Calculated properties

At the DFT (PBEsol) level, Co3PdNi6 [#11] shows a near-Fermi-level density of states (DOS, window half-width ≈ 0.4 eV) of 1.214 states/eV per atom, a spin polarization near the Fermi level of -64.57 %, a Voigt–Reuss–Hill shear modulus of 106.2 GPa, a modulus of elasticity (Hill average) of 276.1 GPa, a largest on-site spin moment of 1.773 μB and a ν_VRH of 0.299.
At the r2SCAN+D3(BJ)-ATM level, Pt3Sn2 [Cmcm] shows a near-Fermi-level density of states (DOS, window half-width ≈ 0.4 eV) of 0.365 states/eV per atom.
At the HSE06 hybrid DFT level, a S_Se center in La2AsSe [#123] (substitution level 1/8) shows a near-Fermi-level density of states (DOS, window half-width ≈ 0.4 eV) of 0.300 states/eV per atom.
At the HSE06 hybrid DFT level, a Fe_Co center in Co2CuSi2 [#127] (substitution level 1/12) shows a near-Fermi-level density of states (DOS, window half-width ≈ 0.4 eV) of 0.226 states/eV per atom.
At the DFT (PBEsol) level, a Sc_Co center in B2 CoFe [#221] (12.5% Sc doping) shows a near-Fermi-level density of states (DOS, window half-width ≈ 0.4 eV) of 0.826 states/eV per atom, a spin polarization near the Fermi level of -56.36 %, a net spin magnetisation per cell of 32.01 μB and a largest on-site spin moment of 2.601 μB.
According to vdW-DF-cx, a neutral V_Mg center in Mg2NiCu3 [#166] (calculated in a cell of 24 atoms) has a near-Fermi-level density of states (DOS, window half-width ≈ 0.4 eV) of 0.425 states/eV per atom.
At the DFT-LDA level, Ca3Mg7In4 [#2] shows a near-Fermi-level density of states (DOS, window half-width ≈ 0.4 eV) of 0.490 states/eV per atom.
According to DFT (PBEsol), Ni3In [Pm-3m] has a near-Fermi-level density of states (DOS, window half-width ≈ 0.4 eV) of 1.141 states/eV per atom, a spin polarization near the Fermi level of -27.87 % and a largest on-site spin moment of 0.251 μB.